Simulation summary

Crystal & Case & Theory & Remark & Peak electron-impact total ionization cross section (TICS) [Å²] & Electron kinetic energy at the ionisation cross-section peak (E$_{peak}$) [eV] \\
\hline
gaseous PH2(OiPr) & name: isopropoxyphosphine & binary-encounter-Bethe (BEB) theory on Hartree-Fock orbitals with an ωB97M-V threshold & not checked against measurements & 13.1 & 76 \\
gaseous MgH(OEt) & name: ethoxohydridomagnesium & binary-encounter-Bethe (BEB) theory on Hartree-Fock orbitals with an ωB97M-V threshold & not checked against measurements & 11.0 & 70 \\
gaseous InClBr & name: bromochloroindium & binary-encounter-Bethe (BEB) theory on Hartree-Fock orbitals with an ωB97M-V threshold & not checked against measurements & 10.9 & 67 \\
gaseous GaMe(NH3) & name: ammine(methyl)gallium & binary-encounter-Bethe (BEB) theory on Hartree-Fock orbitals with an ωB97M-V threshold & not checked against measurements & 10.1 & 68 \\